| compound | space group | case | theory | remark | result |
|---|---|---|---|---|---|
| the reaction Ir(hfac)(CO)2* → Ir(CF3C(O)CC(CF3)O)(CO)2* + H* on Ir(211) precovered with 7.7 CO per nm² | - | 1.82 nm² cell, hfac: hexafluoroacetylacetonate | harmonic transition-state theory on rev-vdW-DF2 | this method missed its lab check on clean surfaces' barriers; may be too fast, as any rise to the separated fragments isn't counted | log10 of the reaction probability per collision from the gas (300 °C, if the layer doesn't block it) -6.6 |
| bare Mo(110) surface | - | one impact of a neutral 50 eV Ar atom, 0 K slab, normal-incidence trajectory whose line lies 0.87 Å from one Mo at the top and 0.84 Å from another Mo 2.1 Å under the top | PBEsol on r2SCAN geometries | not checked against measurements; one trajectory, not a mean | lasting energy change (of the relaxed slab and whatever left it, at rest, over the untouched slab and the free projectile) 3.05 eV |
| Al₃Os₂ | I4/mmm, tetragonal | unsupported 0.88-nm-thick nanosheet with (110) faces, made, number of atomic layers: 4, T: 300 K, transport axis: [11̄1̄] | PBEsol on rescaled r2SCAN geometries | not checked against measurements | ballistic conductance per width 6.36 G₀/nm; ballistic conductance per cross-sectional area 0.561 ×10¹⁵ S/m²; ratio to the bulk's ballistic conductance per area 1.81; ratio to the bulk's conductivity (at the same constant relaxation time) 1.34 |
| Ga_1 on Ru(101̄0) | - | - | PBEsol | - | distance to the nearest Ru atom (at its lowest site) 2.56 Å; height above the clean surface's outermost atom (at its lowest site) 1.49 Å; Bader charge (at its lowest site) 0.26 e; magnitude of its Hirshfeld spin moment (at its lowest site) 0.00 μB |
| CoSi₂(111) without adsorbates, its outer trilayer consisting of one Co plane between two Si planes | - | Si atom (bonded to 4 I, and to Si of the surface) of intact adsorbed SiI4, adsorption density 0.91 nm⁻² | r2SCAN on r2SCAN+rVV10 geometries | at best metastable, as a reacted form is lower | Bader charge of Si (ground state) 0.83 e; Bader charge of Si (with the core hole, counting its charge) 0.11 e; adsorbate's gain of Bader electrons with the core hole (which overstates the charge transfer) 1.02 |
| amorphous In-Ga-Zn-O (In:Ga:Zn = 1:4:1) | - | Ga atom (bonded to 4 O at 1.79 to 1.95 Å), defect-free, melt-quenched sample 7 | HSE06 on r2SCAN geometries | such values missed their lab check; a learned potential made the glass | quadrupole coupling C_Q of ⁷¹Ga 26.3 MHz |
| interstitial H atom in amorphous InGaSnZnO of composition In:Ga:Sn:Zn = 2:1:1:2 | - | 145-atom supercell, sample 3, EF at the CBM, referenced to ½H₂ | HISS | a learned potential made the glass; not checked against measurements; includes a lasting rearrangement of the glass | formation energy at the most stable site (charge -1, as a hydroxyl beside two trapped electrons) -0.78 eV |
| the reaction SiI3OCH3* → SiI2OCH3* + I* on Si-terminated ZrSi2(021) (axes c < a < b) | - | - | harmonic transition-state theory on optB88-vdW//rev-vdW-DF2 | the same calculation in rev-vdW-DF2 missed its lab check on barriers | log10 of the forward rate constant in s⁻¹ (200 °C) 12.5; log10 of the forward rate constant in s⁻¹ (300 °C) 12.5; log10 of the forward rate constant in s⁻¹ (400 °C) 12.6; log10 of the backward rate constant in s⁻¹ (300 °C, per site at unit coverages) -4.1; log10 of the reaction probability per collision from the gas (300 °C) 0.0 |
| aqueous cleavage of the Si-O bond of Si(CH₂NH₂)(OH)₂-OSiH₃ (a cluster model of a low-k film or a silane's monolayer) by F⁻ | - | explicit solvation by 3 further H2O, 1 mol dm⁻³ etchant, by an associative mechanism | ωB97M-V/SMD//B3LYP-D4 | this method missed its lab check; the change with temperature is unreliable | Gibbs energy barrier at 80 °C (largest rise from the reactants or any minimum reached first) 70.1 kJ/mol; log10 of the Eyring rate per bond in s⁻¹ (80 °C, 1 mol/L of etchant) 2.5 |
| sapphire (aluminium oxide) | - | N_O, overall spin moment 0 μB when the defect charge is +1, 1 μB when it is 0 | HSE06 + one-dimensional multiphonon theory | the spin is unsure; a lower electronic state was found; one vibration describes it poorly; from an extrapolated curve; other routes probably dominate; such values missed their lab check badly, and real capture can be far faster | direct multiphonon capture cross-section at 300 K (electron capture at charge +1) 2.9e-15 cm²; direct multiphonon capture cross-section at 150 K (electron capture at charge +1) 4e-15 cm²; direct multiphonon capture cross-section at 450 K (electron capture at charge +1) 3.3e-15 cm²; direct multiphonon capture coefficient at 300 K (electron capture at charge +1) 5.5e-08 cm³/s; activation energy of the capture cross-section near 300 K (electron capture at charge +1) 0.00 eV |
| GeO₂ in non-crystalline form | - | reaction Ge-O + NH3 → Ge-NH2 + H-O of one molecule with one Ge-O bond, breaking one 1.75 Å bond, chosen for its low saddle-point energy, between an attacked Ge with 4 O ligands and a leaving O linking 2 Ge at an angle of 160° | transition-state theory on r2SCAN+rVV10 | not checked against measurements; a learned potential made the glass; may be several orders of magnitude too high; rough, as the saddle's unstable mode wasn't resolved; the product is barely a minimum; no tunnelling or back reaction | log10 of the rate constant in s⁻¹ (once the molecule is beside the bond, 25 °C) -2.0; log10 of the rate per bond in s⁻¹ (in equilibrium with the gas at 1 bar, 25 °C) -2.0 |
| fluorinated anatase TiO2(101), with 5.2 terminal F and 5.2 bridging F per nm² | - | surface Ti atom (bonded to 5 O, and to O of the adsorbate; 2.6 Å below the adsorbate-free surface's top heavy atom) beside reacted MoO2Cl2 (turned into Cl2FMoO2 (with F from the slab, on F and Ti)), coverage 0.86 per nm² | r2SCAN ΔSCF on r2SCAN+rVV10 geometries | its lab check passed, but had no case like this; other products may be lower; less sure for a transition metal in a compound | core-level Ti 2p3/2 binding-energy shift (relative to the substrate's own line) 0.10 eV; initial-state part of the Ti 2p3/2 shift (relative to the substrate's own line) 0.05 eV; final-state (screening) part of the Ti 2p3/2 shift (relative to the substrate's own line) 0.05 eV |
| Re atom at an interstitial site inside a suspended 2H-WSe₂ monolayer | - | - | HSE06 | the same atoms are lower as another defect; a hybrid suits the metal reservoir poorly; not checked against measurements | formation energy when neutral (from hcp Re) 5.98 eV |
| Sr- and Nb-codoped o-ZrO₂ (Pca2₁), Sr at 6.25% and Nb at 12.5% of the cation sublattice | - | zero external stress, single Zr₂₆Nb₄Sr₂O₆₄ SQS cell, lowest-lying free (unconstrained) switching path found, 32-f.u. cell | r2SCAN | not checked against measurements | switching barrier 11.5 meV per formula unit |
| Ti₂CN | I4₁/amd, tetragonal | vacancy-mediated migration of Be, alloy with ordered site occupancy, diffusing atom at a Ti lattice site, forming a pair with a missing Ti atom | PBEsol on r2SCAN geometries | not checked against measurements | solute-vacancy binding energy (positive if they attract) -0.01 eV |
| P on Si's site with added H near the interface of HfO2 on Si(001) | - | 0.4 Å into the Si from interface 1, the upper (001) face of Si against HfO2 | HSE06 | one site in one model; shallow levels aren't counted; the passivant doesn't stay bonded at the defect; includes a wider rearrangement of the stack | stable charge with the Fermi level at the VBM of Si 2 e; stable charge with the Fermi level at the CBM of Si -2 e |